Crystal, Symmetry, Case, Theory, Result
ordered Mg₀.₅Zn₀.₅O, -, "(110) thin film, about 8 Å thick ({100} on the underlying cubic axes)", HSE06@PBE, theoretical bandgap energy 3.01 eV
AsPI₆, R3, -, LDA (VWN), theoretical bandgap energy 1.80 eV
antiperovskite Ca3PbO, Pm-3m, -, WC, formation energy -1.73 eV/atom
zincblende tantalum monocarbide, -, "V_Ta⁰, 32-atom cell", PBE, density of states within about 0.4 eV of the Fermi energy 0.322 states/eV per atom
ordered Mg₀.₂₅Cd₀.₇₅Se₀.₅Te₀.₅, Pm, -, PBE0, theoretical largest gap near EF 2.236 eV; theoretical E_LUMO − E_HOMO 2.236 eV
MnFeCo3Ni3, R-3m, "neutral Fe-on-Mn antisite, 32-atom cell, from the pure elements", PBEsol, ΔEf -0.27 eV
Ti₄Ni₃PtSi₄, P4̄3m, -, PBE, effective mass of electrons 0.86 m₀
CoCuAl, F-43m, "(110) surface, 9.7 Å film", PBEsol, E_surf 1.46 J/m²